Q: What does optB88-vdW//r2SCAN+rVV10 give for bis(ethylcyclopentadienyl)ruthenium adsorbed on a full inhibitor layer of (dimethylamino)trimethylsilane (bound by SiMe3(NMe2) + H* → SiC3H9* + C2H7N; 3.1 per nm²) on HfO$_{2}$($\bar{1}$11) (monoclinic, hydroxylated, terminal OH 2.3/nm², bridging OH 2.3/nm²) (1.31 nm² of surface per supercell) (remark: not checked against measurements; crowded by its periodic images)?
A: The molecular adsorption energy (negative if bound) is -0.86 eV.

Task: estimate the optB88-vdW//r2SCAN+rVV10 result for Mo(CO)6 adsorbed on a full inhibitor layer of hexanethiol (bound by HexSH → C6H13S* + ½ H2; 5.6 per nm²) on bare TiN(100) (1.78 nm² cell) (remark: not checked against measurements; its electronic state is in doubt).
Answer: molecular adsorption energy (negative if bound) -0.43 eV

Task: estimate the ωB97M-V//r2SCAN+rVV10 result for HfCl4 adsorbed on α-cristobalite SiO2(101) with 4.9 OCH3 per nm² (1.63 nm² cell) (remark: not checked against measurements).
Answer: molecular adsorption energy (negative if bound) -1.22 eV

Task: estimate the rev-vdW-DF2//r2SCAN+rVV10 result for MoCl5 adsorbed on a full inhibitor layer of 3-hexyne (bound by hexyne → C6H9* + ½ H2; 3.2 per nm²), less one molecule per cell, on bare cubic TaN(100), distorted (1.54 nm² cell) (remark: not checked against measurements; its electronic state is in doubt; the ideal slab's distortion is peculiar to this cell).
Answer: molecular adsorption energy (negative if bound) -5.80 eV

Task: estimate the r2SCAN+rVV10 result for bis(ethylcyclopentadienyl)ruthenium adsorbed on a full inhibitor layer of (3-aminopropyl)triethoxysilane (bound by APTES → SiC9H22NO3* + ½ H2; 1.3 per nm²), less one molecule per cell, on Ru (0001), bare (1.57 nm² of surface per supercell) (remark: not checked against measurements).
Answer: molecular adsorption energy (negative if bound) -1.82 eV

Task: estimate the rev-vdW-DF2//r2SCAN+rVV10 result for bis(acetylacetonato)dioxomolybdenum adsorbed on a full inhibitor layer of acetylacetone (enol) (bound by Hacac + OH* → C5H7O2* + H2O; 3.6 per nm²), less one molecule per cell, on OH-terminated amorphous Al$_{2}$O$_{3}$ (7.2 OH nm⁻²) (1.11 nm² of surface per supercell) (remark: not checked against measurements; crowded by its periodic images; one patch of a glass that a learned potential made; the slab has a lower form).
Answer: molecular adsorption energy (negative if bound) -0.95 eV

Q: What does RPBE//r2SCAN+rVV10 give for NH3 adsorbed on a full inhibitor layer of aniline (bound by aniline → C6H6N* + ½ H2; 2.7 per nm²) on W (110), bare (1.48 nm² of surface per supercell) (remark: r2SCAN+rVV10 missed its lab check on layers' densities and losses; includes a rearrangement of the surface)?
A: The molecular adsorption energy (negative if bound) is 0.31 eV.

Q: What does rev-vdW-DF2//r2SCAN+rVV10 give for H2O adsorbed on a full inhibitor layer of thiophene (bound by thiophene → C4H3S* + ½ H2; 4.7 per nm²) on Cu (111), bare (1.48 nm² of surface per supercell) (remark: r2SCAN+rVV10 missed its lab check on layers' densities and losses; includes a rearrangement of the surface; the reference surface relaxed to a lower form)?
A: The molecular adsorption energy (negative if bound) is -0.23 eV.

Q: What does r2SCAN+rVV10 give for MoO2Cl2 adsorbed on a full inhibitor layer of (dimethylamino)trimethylsilane (bound by SiMe3(NMe2) → SiC3H9* + C2H6N*; 1.1 per nm²), less one molecule per cell, on Mo(110), with half a layer of O in threefold hollows (2×1) (1.82 nm² cell) (remark: not checked against measurements)?
A: The molecular adsorption energy (negative if bound) is -2.59 eV.